DFT results

We ran LDA on r2SCAN+rVV10 geometries on a free-standing (111) film of 6 cation layers cut from polar orthorhombic (Pca21) HfO2 (polar axis c, 1×2 cell, with 2 × (OH⁻ added on the positive face and H⁺ added on the negative face), doped with 1 Si for Hf per 90 Å² cell, dopants in the outermost cation layer at the polarization's negative face) (remark: not checked against measurements) and found that its silicon doping energy ΔE for film + SiO2 (α-cristobalite) → doped film + HfO2 (monoclinic) is 0.785 eV per Si.
When polar orthorhombic (Pca21) Hf0.5Zr0.5O2 with Al on 6.25% of the cation sites and compensating vacancies on 1.56% of the O sites (Hf15Zr15Al2O63 SQS (one configuration), (001) film strained biaxially by +1%, collective polarization reversal, anions crossing the cation planes, Pbcm-mediated) is calculated with r2SCAN (remark: not checked against measurements), the polarization switching barrier is 174.0 meV per formula unit, the total energy change on polarization reversal with the dopant configuration frozen is 10.6 meV per formula unit and the c-axis spontaneous polarization, half the polarization change on switching is 76.1 μC/cm².
When an ordered alloy with Zn on 1 of 16 Ge sites in Ge (Fd-3m) (neutral Ge15Zn cell of symmetry F-43m, in tension along [111], other stresses relaxed) is calculated with r2SCAN, the strain energy at 15% tensile strain is 151.7 meV atom⁻¹, the strain energy at 17.5% tensile strain is 198.1 meV atom⁻¹, the strain energy at 20% tensile strain is 245.8 meV atom⁻¹ and the strain energy at 22.5% tensile strain is 292.1 meV atom⁻¹.
When a C-for-Al substitution adjacent to a F-for-O substitution in alpha-aluminum(III) oxide (charge +1, spin 1/2, about C1 symmetry, nucleus: O with 1 C at 1.39 Å and 3 Al at 1.97 to 2.16 Å, 1.39 Å from the atom with the most spin) is calculated with r2SCAN on HSE06 geometries (remark: in a test radical the isotropic part was over 25% off the all-electron value), the isotropic part of the ¹⁷O hyperfine tensor is -22.5 MHz and the anisotropic ¹⁷O hyperfine coupling constant b (A∥ = a + 2b) is -14.0 MHz.
We ran RPBE//rev-vdW-DF2 on Rh(CH2CHCH) on Rh(100) (remark: the same calculation in rev-vdW-DF2 missed its lab check) and found that its ΔE_f (vs. Rh(s), CH4(g), H2(g)) is 3.79 eV.
We ran HSE06 on missing O atom with S added, near the boundary of amorphous HfO2 on amorphous InGa3Zn2O8 (0.7 Å from interface 1 on the amorphous InGa3Zn2O8 side) (remark: one site in one model; a metastable level; the glass itself may hold the carrier; includes a wider rearrangement of the stack; this method missed its lab check) and found that its (+5/+4) charge transition level above the VBM of amorphous InGa3Zn2O8 is 1.97 eV.
When an H atom (neighbours In at 1.81 Å (which has 4 O), In at 2.02 Å (3 O); nearest O at 2.45 and 2.69 Å) at an O vacancy with one H 2.7 Å away (charge 0; as H on metal; the missing O was bonded to 3 In; the metals nearest to the vacant site are In at 1.7 Å, Zn at 2.4 Å, In at 2.5 Å, Zn at 2.5 Å and Zn at 3.2 Å) in a-InZnO (In:Zn = 2:1) is calculated with r2SCAN (remark: a learned potential made the glass; the structure isn't a minimum in HSE06; it may ionize in a larger cell; this form is never the stable one in HSE06), the site-projected s spin magnetisation (PAW sphere) is 0.048 electrons.
We ran ωB97M-V/SMD//B3LYP-D4 on intermediate IM2 in the attack of HCl on GaCl2(H2O)-AsH2 (a molecular model of GaAs) leading to Ga–As cleavage in water (3 further explicit waters, etchant at 1 mol/L, its parts already together, a path on which the metal first binds the new group; at this point: with the bond whole and a new group other than water on the metal) and found that its WBI of the Ga–As bond to the leaving group is 0.49, its IAO charge on the central Ga atom is 0.76 e and its net atomic charge of the leaving As from IAO population analysis is 0.31 e.
When the band of the N-H stretch of hydrogen-bonded NH2 bonded to Hf and Si (one mode per cell) at the reacting site before the step N-H* + N-HfCl3* → (N)2HfCl2* + HCl (earlier: HfCl4 binds at N-H and loses Cl as HCl) on β-Si3N4(0001) with 6.0 NH2/nm² and 6.0 NH/nm² (supercell cross-section 1.5 nm²) is calculated with PBEsol (remark: not checked against measurements), the IR intensity per cell with the field normal to the surface is 42 km/mol.
We ran r2SCAN on cubic strontium difluoride (Fm-3m, #225) (CaF2 prototype, tensile axis ∥ [110], all other σ_ij = 0) (remark: past the first instability in r2SCAN) and found that its volume change at 15% tensile strain is 7.8 %, its volume change at 17.5% tensile strain is 9.6 %, its volume change at 20% tensile strain is 11.4 %, its volume change at 22.5% tensile strain is 13.3 %, its volume change at 25% tensile strain is 15.2 % and its volume change at 27.5% tensile strain is 17.3 %.
We ran r2SCAN+rVV10 on aluminum and phosphorus co-doped Hf0.5Zr0.5O2, antipolar orthorhombic phase (Pbca), at 6.25% and 6.25% of cation sites, respectively (no applied stress, one SQS realization with cell contents Hf14Zr14Al2P2O64) (remark: not checked against measurements) and found that its energy above the polar orthorhombic phase (Pca2_1) is 30.7 meV per formula unit.
We ran HSE06 on a Ca-for-Y substitution adjacent to a N-for-O substitution in C-type yttrium sesquioxide (charge +1, spin 1/2, on the Y site with 6 O at a mean 2.28 Å, about C1 symmetry, nucleus: O with 4 Y at 2.22 to 2.35 Å, 3.01 Å from the atom with the most spin) and found that its principal component of A(¹⁷O) with the smallest absolute value is -0.49 MHz, its ¹⁷O principal hyperfine coupling constant (middle by magnitude) is -0.59 MHz, its principal component of A(¹⁷O) with the largest absolute value is -4.58 MHz and its A_iso^core(¹⁷O) is 0.85 MHz.
When an Au-for-Si substitution in zinc blende Si0.5Ge0.5 (chemically ordered alloy, total spin moment of 2 μ_B in the +1 charge state and 1 μ_B in the 0 charge state) is calculated with r2SCAN (remark: the spin is unsure; a lower electronic state was found; such barriers missed their lab check, and real ones can be far lower), the classical hole capture barrier at charge 0 from the configuration coordinate diagram is 0.00 eV and the Marcus barrier height for hole trapping at the defect with charge 0 is 0.00 eV.
When a Ga atom (with a share of the trapped electrons; neighbours O at 1.89, 1.93 and 1.96 Å; nearest metal Ga at 2.52 Å; 1.64 Å from the defect) at an O vacancy with one H 2.8 Å away (charge -1; as H on metal; the missing O was bonded to 3 Ga; the metals nearest to the vacant site are Ga at 1.5 Å, Ga at 1.6 Å, Ga at 2.5 Å, Zn at 3.3 Å and Zn at 3.7 Å) in amorphous Ga-Zn oxide (Ga:Zn = 1:2) is calculated with HSE06 ΔSCF on r2SCAN geometries (remark: not checked against measurements; a learned potential made the glass; metals trap two of the electrons, and in HSE06 such forms are almost never as stable as charge +1; without the cell's charged background, about 0.2 eV higher per unit of positive charge), the Ga 2p core-level binding energy shift relative to the Ga average in the defect-free film is -0.15 eV.
When gaseous Ti(CH3NCH2)(N(CH3)2)Cl2 is calculated with ωB97M-V//ωB97X-D3(BJ), the ground-state multiplicity is 2.
When a bilayer of MoSiGeN4 (N-Ge-N-Mo-N-Si-N from the bottom) on MoSiGeN4 (N-Si-N-Mo-N-Ge-N from the bottom) sliding from AbBcBbA BcCaCcB to AbBcBbA CaAbAaC stacking (sites lettered from the bottom, anions in capitals) is calculated with optB86b-vdW (remark: not checked against measurements), the energy per unit length of a shear soliton (FK model) is 1.514 eV/nm, the tensile domain wall energy (Frenkel-Kontorova model) is 2.557 eV/nm and the Frenkel–Kontorova width of a tensile-type domain wall is 11.47 nm.
When the reaction Ca-O + H2 → Ca-H + H-O of one molecule with one Ca-O bond in CaMgSi2O6 (amorphous) (one Ca–O bond (2.31 Å, chosen for a low saddle-point energy), Ca under attack 6-fold coordinated by O, leaving O shared by 1 Si and 2 Ca at 108° and 132° to the bond) is calculated with r2SCAN+rVV10 (remark: a learned potential made the glass), the ΔE_ZPE (free gas + empty glass → pre-reactive complex) is 0.14 eV.
When a Zn atom (bonded to 3 O; to 4 O without the defect; 2.21 Å from the defect) at an O vacancy (charge 0; the missing O was bonded to 1 In and 3 Zn; nearest metals Zn at 1.7 Å, In at 1.8 Å, Zn at 2.1 Å, Zn at 2.2 Å and Zn at 3.2 Å) in a-InZnO (In:Zn = 1:5) is calculated with LAK on r2SCAN geometries (remark: such values missed their lab check; a learned potential made the glass; includes a lasting rearrangement of the glass), the ⁶⁷Zn quadrupolar coupling constant C_Q is 34.7 MHz.
When the cleavage of the Si(OH)F-Si backbond by NH2O⁻ in water on an edge of the H-capped Si10 cage model of Si(100) (plus 3 explicit H2O, etchant conc. 1 M, proceeding associatively) is calculated with r2SCAN-D4/SMD//B3LYP-D4 (remark: this method missed its lab check), the ΔG‡ at 25 °C (maximum rise in G from the reactants or any prior minimum) is 21.9 kJ/mol and the lg(k/s⁻¹) per bond from Eyring theory at 25 °C and c(etchant) = 1 mol/L is 8.9.
We ran r2SCAN+rVV10//rev-vdW-DF2 on the reaction SiF3CH3* → CH3* + SiF3* on Si/Ti-terminated C54-TiSi2(131) (axes a < b < c) (remark: the same calculation in rev-vdW-DF2 missed its lab check; DFT didn't follow the whole path) and found that its barrier height from the adsorbed reactant to the transition state is 1.08 eV and its apparent activation energy relative to the gas-phase reactant is 0.18 eV.
When Zn_i in amorphous HfO2 (q = 0, ensemble mean over amorphous models, lowest-energy site in each) is calculated with HSE06 on r2SCAN geometries (remark: not checked against measurements; a learned potential made the glass; charge or spin leaves the guest in some cells; the glass settled further in some cells), the solution energy (atomic Zn reference) is 0.72 eV.
When one impact of a neutral 50 eV Ar atom on α-quartz SiO2(0001) with 9.7 geminal silanols per nm² after 9.7 OH per nm² were exchanged for F (incident along the surface normal, aim point 0.1 Å from the topmost Si, trajectory 0.91 Å from F (1.3 Å above the top) and 0.10 Å from a top Si, T = 0 K) is calculated with r2SCAN (remark: not checked against measurements; one trajectory, not a mean), the residual energy change ΔE (relaxed slab and departed species at rest minus unperturbed slab and free projectile) is 7.91 eV.
When V_Si near the interface of Hf0.5Zr0.5O2/SiO2 on Si(001) (Si side of interface 1 (upper Si(001) face adjoining SiO2), depth 1.7 Å, site with 4 Si neighbors) is calculated with HSE06 (remark: one site in one model; one charge is only metastable; a nearby site is lower; a lower state of another sort isn't counted; the defect moves or rebonds away from this site; includes a wider rearrangement of the stack; this method missed its lab check), the ε(+2/+1) − E_VBM, Si is -0.04 eV, the trap depth below the Si conduction band, +2/+1 transition is 1.16 eV, the (+2/+1) charge transition level above the VBM of amorphous SiO2 is 3.93 eV, the thermodynamic transition level (+2/+1), energy below the conduction band minimum of amorphous SiO2 is 3.54 eV, the (+2/+1) charge transition level above the VBM of amorphous Hf0.5Zr0.5O2 is 3.07 eV and the thermodynamic transition level (+2/+1), energy below the conduction band minimum of amorphous Hf0.5Zr0.5O2 is 2.24 eV.
We ran LAK ΔSCF on r2SCAN geometries on a Ga atom (with a share of the trapped electrons; neighbours O at 1.87, 1.88 and 1.93 Å; nearest metal Ga at 2.41 Å; 3.5 Å from the defect) at interstitial H (charge -1; as a hydroxyl; nearest metals Ga at 2.3 Å, Ga at 2.5 Å, Ga at 2.6 Å, Ga at 2.7 Å and Ga at 2.9 Å) in a-InGaO (In:Ga = 1:5) (remark: not checked against measurements; a learned potential made the glass; metals trap two of the electrons, and in HSE06 such forms are almost never as stable as charge +1; includes a lasting rearrangement of the glass; without the cell's charged background, about 0.2 eV higher per unit of positive charge) and found that its Ga 2p core-level binding energy shift relative to the Ga average in the defect-free film is -0.85 eV.